Calculated properties

PET-MAD-S 1.6 (machine-learned potential) run on monoclinic Al3AsTe2 in C2/m finished: maximum zone-centre phonon frequency ω_max of the modelled cell = 320.7 cm^-1